{"formula": "TaPaLi2O6", "sg": "P2_1/c", "xc": "HSE06", "theoretical band gap Eg [eV]": 4.9}
{"formula": "C6H16Cl2CuN8O2S2", "sg": "P2_1/c", "xc": "HSE06", "theoretical band gap Eg [eV]": 2.7}
{"formula": "C12H15Cl2NO4", "sg": "P-1", "xc": "HSE06", "theoretical band gap Eg [eV]": 4.8}
{"formula": "Ti8C3N", "sg": "P6_3mc", "xc": "r2SCAN", "theoretical band gap Eg [eV]": 0.0}
{"formula": "Y2BaSe4", "sg": "Cmcm", "xc": "HSE06", "theoretical band gap Eg [eV]": 1.8}
{"formula": "Fr2MgFeC6N6", "sg": "Fm-3m", "xc": "HSE06", "theoretical band gap Eg [eV]": 5.7}
{"formula": "WScBiO6", "sg": "P-31c", "xc": "HSE06", "theoretical band gap Eg [eV]": 2.5}
{"formula": "NbAgS4", "sg": "P1", "xc": "r2SCAN", "theoretical band gap Eg [eV]": 1.4}
{"formula": "beta-VO(SO4)", "sg": "Pnma", "xc": "HSE06", "theoretical band gap Eg [eV]": 3.4}
{"formula": "V2Ca2BaO8", "sg": "R-3", "xc": "GW (G0W0 from r2SCAN)", "theoretical band gap Eg [eV]": 6.2}
{"formula": "Pt5Pd2Fe2", "sg": "C2/m", "xc": "HSE06", "theoretical band gap Eg [eV]": 0.0}
{"formula": "CuNiBaSi", "sg": "P6_3mc", "xc": "r2SCAN", "theoretical band gap Eg [eV]": 0.0}
{"formula": "NbGa5La3O14", "sg": "C2", "xc": "HSE06", "theoretical band gap Eg [eV]": 1.9}
{"formula": "Ba3Ge2Si", "sg": "Pnma", "xc": "r2SCAN", "theoretical band gap Eg [eV]": 0.0}
{"formula": "LaLi3Se3", "sg": "R-3", "xc": "HSE06", "theoretical band gap Eg [eV]": 3.4}
{"formula": "RbV2P3O12", "sg": "C2", "xc": "r2SCAN+U", "theoretical band gap Eg [eV]": 1.0}